First-principles data

crystal  symmetry  theory  surface energy of the lowest termination of the easiest face [J/m²]  work function of the lowest termination of the easiest face [eV]
D019 YAl3  P63/mmc  r²SCAN  1.16  3.31